{"compound": "WCu5", "space_group": "#182", "method": "GGA-PBE", "bulk modulus B0 [GPa]": 167}
{"compound": "PtNiGeSi", "space_group": "#31", "method": "SevenNet-0 (machine-learned potential)", "bulk modulus B0 [GPa]": 140}
{"compound": "InAlO3", "space_group": "#74", "method": "GGA-PBE", "bulk modulus B0 [GPa]": 181}
{"compound": "SnSi5C4Ge2", "space_group": "#156", "method": "GFN1-xTB (tight binding)", "bulk modulus B0 [GPa]": 124}
{"compound": "TiTaGe2", "space_group": "#38", "method": "GGA-PBEsol", "bulk modulus B0 [GPa]": 156}
{"compound": "NbWC2", "space_group": "P4/mmm", "method": "PET-MAD-S 1.6 (machine-learned potential)", "bulk modulus B0 [GPa]": 292}
{"compound": "In3Ga3Sb2As4", "space_group": "Cm", "method": "GGA-PBEsol", "bulk modulus B0 [GPa]": 55}
{"compound": "Mg3TeSe2", "space_group": "#36", "method": "MACE-MPA-0 (machine-learned potential)", "bulk modulus B0 [GPa]": 43}